A Mo atom (in C5MoO5; bonded to 5 C, and to 2 Ge of the surface) of reacted Mo(CO)6 (split into C5MoO5 (on Ge) and CO (on Ge)) on bare Ge(100) slab with p(2×2) dimer buckling (coverage 0.78 per nm²) was studied in r2SCAN+rVV10 (remark: other products may be lower), where its distance from Mo to its nearest bonded C neighbour equals 2.00 Å, its max. Mo-C bond distance equals 2.07 Å, its shortest adsorbate–surface Mo–Ge distance equals 2.73 Å, its longest Mo–Ge(surf) bond length equals 2.84 Å and its vertical distance above the highest heavy atom of the adsorbate-free surface equals 2.0 Å. A Mo atom (bonded to 6 C) of intact adsorbed Mo(CO)6 on ZrO<sub>2</sub>(-111) (monoclinic, clean surface) (coverage 0.75 per nm²) was studied in r2SCAN+rVV10, where its distance from Mo to its nearest bonded C neighbour equals 1.97 Å, its max. Mo-C bond distance equals 2.22 Å and its vertical distance above the highest heavy atom of the adsorbate-free surface equals 2.8 Å. A Mo atom (bonded to 6 C) of intact adsorbed Mo(CO)6 on Mo(110)-(2×1) with 0.5 ML of O in threefold hollow sites (coverage 0.89 per nm²) was studied in r2SCAN+rVV10 (remark: at best metastable, as a reacted form is lower), where its distance from Mo to its nearest bonded C neighbour equals 1.96 Å, its max. Mo-C bond distance equals 2.31 Å and its vertical distance above the highest heavy atom of the adsorbate-free surface equals 2.3 Å. A Mo atom (in C5MoO5; bonded to 5 C and O, and to 2 Al of the surface) of reacted Mo(CO)6 (split into C5MoO5 (on Al and Ru) and CO (on Al and Ru)) on clean RuAl(110) (coverage 1.00 per nm²) was studied in r2SCAN+rVV10 (remark: other products may be lower), where its distance from Mo to its nearest bonded C neighbour equals 2.00 Å, its max. Mo-C bond distance equals 2.54 Å, its Mo-O bond distance equals 2.33 Å, its shortest adsorbate–surface Mo–Al distance equals 2.75 Å, its longest Mo–Al(surf) bond length equals 2.80 Å and its vertical distance above the highest heavy atom of the adsorbate-free surface equals 2.2 Å.